Calculated properties

compound, symmetry, case, functional, remark, result
ordered Hf0.5Zr0.5O2, Pc, "O self-interstitial (O(i)), net spin 0 μB at charge +2 and 1 μB at charge +1, in a metastable form at charge +2", HISS + one-dimensional multiphonon theory with HSE06 coupling, "a lower electronic state was found; one charge is never the lowest (negative U); one vibration describes it poorly; from an extrapolated curve; such values missed their lab check badly, and real capture can be far faster", "electron trapping cross-section at 300 K, direct multiphonon mechanism, trap charge +2 before capture 1.3e-14 cm²"
m-hafnium oxide, -, "Si on the Hf site paired with H in an interstitial position (Si(Hf)–H(i)), net spin 1 μB at charge 0 and 0 μB at charge -1", DD-r2SCAN + one-dimensional multiphonon theory with HSE06 coupling, "one charge is never the lowest (negative U); one vibration describes it poorly; the host also self-traps holes; near or past the s-wave limit, so it only shows fast capture; such values missed their lab check badly, and real capture can be far faster", "direct non-radiative multiphonon capture cross-section for holes at 300 K, defect initially in charge state -1 1.5e-14 cm²"
4H-silicon carbide, -, "P on the C site paired with a C-site vacancy (PC–VC), on the hexagonal site of C and the quasi-cubic site of C, net spin 1 μB at charge +2 and 0 μB at charge +1, in a metastable form at charge +2", r2SCAN + one-dimensional multiphonon theory with HSE06 coupling, "such values missed their lab check badly, and real capture can be far faster", "direct non-radiative multiphonon capture cross-section for holes at 300 K, defect initially in charge state +1 5.7e-17 cm²"
hexagonal La2O3, P-3m1, "N on O's site, net spin 1 μB at charge +2 and 0 μB at charge +1", r2SCAN + one-dimensional multiphonon theory with HSE06 coupling, "one charge is never the lowest (negative U); other routes probably dominate; depends on where the coupling is taken; such values missed their lab check badly, and real capture can be far faster", "electron trapping cross-section at 300 K, direct multiphonon mechanism, trap charge +2 before capture 4.3e-22 cm²"
wurtzite gallium nitride, -, "Cd on the Ga site paired with a Ga-site vacancy (CdGa–VGa), net spin 2 μB at charge -2 and 1 μB at charge -3", HSE06 + one-dimensional multiphonon theory, "the pair isn't bound at some charges; the carrier changes its orbital on the way; from an extrapolated curve; such values missed their lab check badly, and real capture can be far faster", "electron trapping cross-section at 300 K, direct multiphonon mechanism, trap charge -2 before capture 1.5e-21 cm²; electron trapping cross-section at 150 K, direct multiphonon mechanism, trap charge -2 before capture 1.1e-22 cm²; electron trapping cross-section at 450 K, direct multiphonon mechanism, trap charge -2 before capture 5.9e-21 cm²; electron capture coefficient Cn at 300 K by direct multiphonon capture, initial charge state -2 3.9e-14 cm³/s; apparent activation energy for thermally activated electron capture, from σn(T) near 300 K, capture at charge -2 0.09 eV"
w-aluminum nitride, -, "N self-interstitial (N(i)), net spin 2 μB at charge +1 and 1 μB at charge 0", r2SCAN + one-dimensional multiphonon theory with HSE06 coupling, "from an extrapolated curve; other routes probably dominate; such values missed their lab check badly, and real capture can be far faster", "electron trapping cross-section at 300 K, direct multiphonon mechanism, trap charge +1 before capture 4.2e-22 cm²"
c-silicon, -, "B substitutional paired with a N substitutional (BSi–NSi), net spin 0 μB at charge 0 and 1 μB at charge -1", DD-r2SCAN + one-dimensional multiphonon theory with HSE06 coupling, "such values missed their lab check badly, and real capture can be far faster", "electron trapping cross-section at 300 K, direct multiphonon mechanism, trap charge 0 before capture 7e-16 cm²"
monoclinic IGZO, P2/m, "W on the In site paired with an O self-interstitial (W(In)–O(i)), with its cations ordered, on the In site with 6 O neighbours at a mean 2.19 Å, net spin 0 μB at charge +1 and 1 μB at charge 0, in a metastable form at charge +1", HSE06 + one-dimensional multiphonon theory, "other routes probably dominate; such values missed their lab check badly, and real capture can be far faster", "electron trapping cross-section at 300 K, direct multiphonon mechanism, trap charge +1 before capture 8.4e-16 cm²; electron trapping cross-section at 150 K, direct multiphonon mechanism, trap charge +1 before capture 1.6e-16 cm²; electron trapping cross-section at 450 K, direct multiphonon mechanism, trap charge +1 before capture 1.8e-15 cm²; electron capture coefficient Cn at 300 K by direct multiphonon capture, initial charge state +1 2e-08 cm³/s; apparent activation energy for thermally activated electron capture, from σn(T) near 300 K, capture at charge +1 0.06 eV"
β-gallium oxide, -, "S on the O site paired with a Ga-site vacancy (SO–VGa), on the Ga site with 4 O neighbours at a mean 1.84 Å and the O site with 4 Ga neighbours at a mean 2.01 Å, net spin 1 μB at charge +2 and 0 μB at charge +1, in a metastable form at charge +2 and +1", DD-r2SCAN + one-dimensional multiphonon theory with HSE06 coupling, "it has rearranged away from the named sites; one charge is never the lowest (negative U); the same atoms are lower as another defect; other routes probably dominate; such values missed their lab check badly, and real capture can be far faster", "electron trapping cross-section at 300 K, direct multiphonon mechanism, trap charge +2 before capture 5.9e-19 cm²"
bixbyite In2O3, Ia-3, "F on O's site next to a vacancy of In, on the In site with 6 O neighbours at a mean 2.19 Å, net spin 1 μB at charge +1 and 0 μB at charge 0", DD-r2SCAN + one-dimensional multiphonon theory with HSE06 coupling, "one charge is never the lowest (negative U); the host also self-traps holes; from an extrapolated curve; such values missed their lab check badly, and real capture can be far faster", "direct non-radiative multiphonon capture cross-section for holes at 300 K, defect initially in charge state 0 1.3e-16 cm²"
tetragonal strontium titanate, I4/mcm, "Ni on the Ti site (NiTi), net spin 0 μB at charge 0 and 1 μB at charge -1", HISS + one-dimensional multiphonon theory with HSE06 coupling, "one charge is never the lowest (negative U); the carrier changes its orbital on the way; depends on the cell's size; may include a distortion of the host itself; other routes probably dominate; such values missed their lab check badly, and real capture can be far faster", "direct non-radiative multiphonon capture cross-section for holes at 300 K, defect initially in charge state -1 7.1e-16 cm²"
β-silicon nitride, -, "C on the N site paired with H in an interstitial position (C(N)–H(i)), on the N site with 3 Si neighbours at a mean 1.74 Å, net spin 1 μB at charge -1 and 0 μB at charge -2, in a metastable form at charge -1", HSE06 + one-dimensional multiphonon theory, "one charge is never the lowest (negative U); the pair isn't bound at some charges; one vibration describes it poorly; such values missed their lab check badly, and real capture can be far faster", "electron trapping cross-section at 300 K, direct multiphonon mechanism, trap charge -1 before capture 2.2e-18 cm²; electron trapping cross-section at 150 K, direct multiphonon mechanism, trap charge -1 before capture 3.3e-19 cm²; electron trapping cross-section at 450 K, direct multiphonon mechanism, trap charge -1 before capture 5.6e-18 cm²; electron capture coefficient Cn at 300 K by direct multiphonon capture, initial charge state -1 3.1e-11 cm³/s; apparent activation energy for thermally activated electron capture, from σn(T) near 300 K, capture at charge -1 0.06 eV"